DFT results

| compound | symmetry | system | theory | result |
|---|---|---|---|---|
| CsScS₂ | R3m, #160 | (11-20) face, 9.6 Å thin film | LDA | E_vac − E_CBM 2.33 eV |
| Sc4PAsSb2 | P2/m | Se substituting for As, 1 in 4 | GGA-PBEsol | D(E) averaged from about 0.4 eV below to about 0.4 eV above EF 0.272 states/eV per atom |